DFT results

PBE predicts that the (0001) surface of Mg3Au (P63/mmc) (4.2 Å film) has an electronic DOS in a window of about ±0.2 eV centered on the Fermi energy of 0.411 states/eV per atom.
PBEsol gives the (100) surface of GaSb (I-4m2) (11.1 Å film) an electronic DOS in a window of about ±0.2 eV centered on the Fermi energy of 0.344 states/eV per atom.
r²SCAN gives MoWO5(010) surface (#38) (5.6-Å-thick slab) an electronic DOS in a window of about ±0.2 eV centered on the Fermi energy of 0.262 states/eV per atom.
rVV10 predicts that hexagonal close-packed yttrium(10-10) surface (18.7-Å-thick slab) has an electronic DOS in a window of about ±0.2 eV centered on the Fermi energy of 1.971 states/eV per atom.
PBEsol gives the (100) face of titanium monosilicide (TiSi) (#65) (9.1-Å-thick slab) (remark: doubtful) an electronic DOS in a window of about ±0.2 eV centered on the Fermi energy of 0.770 states/eV per atom.
LDA predicts that Al2CoRu (#4) has an electronic DOS in a window of about ±0.2 eV centered on the Fermi energy of 0.760 states/eV per atom.
optB88-vdW predicts that an atomically thin sheet of ordered W0.5Mo0.5Te2 (#31) (2-layer) has an electronic DOS in a window of about ±0.2 eV centered on the Fermi energy of 0.217 states/eV per atom.
WC gives a thin (0001)-oriented layer of silver (Ag) (about 7 Å thick, with copper in place of the outermost silver) an electronic DOS in a window of about ±0.2 eV centered on the Fermi energy of 0.350 states/eV per atom.
rSCAN gives Ir2CeP2 (#129) an electronic DOS in a window of about ±0.2 eV centered on the Fermi energy of 0.598 states/eV per atom.
PBE predicts that SrPd2As2 (P4/nmm) has an electronic DOS in a window of about ±0.2 eV centered on the Fermi energy of 0.527 states/eV per atom.
PBEsol gives CoRh(10-10) surface (#166) (4.5-Å-thick slab) an electronic DOS in a window of about ±0.2 eV centered on the Fermi energy of 1.560 states/eV per atom, a degree of spin polarisation around EF of -16.91 % and a largest on-site spin moment of 1.936 Bohr magnetons.
r²SCAN gives a thin (001)-oriented layer of dicopper antimonide (Cu2Sb) (~12 Å thick) an electronic DOS in a window of about ±0.2 eV centered on the Fermi energy of 0.353 states/eV per atom.
optB88-vdW predicts that a sheet of WReSe4 (Cm) (3 layers) has an electronic DOS in a window of about ±0.2 eV centered on the Fermi energy of 0.444 states/eV per atom.
WC predicts that NiAs-type chromium antimonide(10-10) surface (10.3-Å-thick slab) has an electronic DOS in a window of about ±0.2 eV centered on the Fermi energy of 0.451 states/eV per atom, a degree of spin polarisation around EF of 43.40 % and a largest on-site spin moment of 3.359 Bohr magnetons.
LDA predicts that an atomically thin sheet of Sn3CuO4 (#25) (3-layer) has an electronic DOS in a window of about ±0.2 eV centered on the Fermi energy of 0.217 states/eV per atom.
PBEsol predicts that Si2CGe (#8) has an electronic DOS in a window of about ±0.2 eV centered on the Fermi energy of 0.142 states/eV per atom.
PBEsol predicts that CuLaGe (#194) (remark: doubtful) has an electronic DOS in a window of about ±0.2 eV centered on the Fermi energy of 0.279 states/eV per atom.
PBE gives a thin (010)-oriented layer of ordered BaGe0.5Si0.5 (around 8 Å in thickness, indices relative to the ordered structure's axes, outermost Si exchanged for Pb) an electronic DOS in a window of about ±0.2 eV centered on the Fermi energy of 0.954 states/eV per atom.
r²SCAN predicts that Ti2CSn MAX phase(11-20) surface (#194) (7.9-Å-thick slab) has an electronic DOS in a window of about ±0.2 eV centered on the Fermi energy of 0.543 states/eV per atom.
PBE predicts that ε-dititanium nitride(001) surface (#136) (7.5-Å-thick slab) has an electronic DOS in a window of about ±0.2 eV centered on the Fermi energy of 0.947 states/eV per atom.
PBE+rVV10L gives HgSiCSe (#160) an electronic DOS in a window of about ±0.2 eV centered on the Fermi energy of 0.350 states/eV per atom and a ⟨vF⟩ of 3.549 10⁵ m/s.
PBEsol gives the (001) surface of Li9Al4 (C2/m) (5.2 Å film) an electronic DOS in a window of about ±0.2 eV centered on the Fermi energy of 0.335 states/eV per atom.
PBE gives CSi3(11-20) surface (#160) (9.9-Å-thick slab) an electronic DOS in a window of about ±0.2 eV centered on the Fermi energy of 0.296 states/eV per atom.
PBE predicts that GaIn2 (#139) has an electronic DOS in a window of about ±0.2 eV centered on the Fermi energy of 0.395 states/eV per atom and a ⟨vF⟩ of 11.47 10⁵ m/s.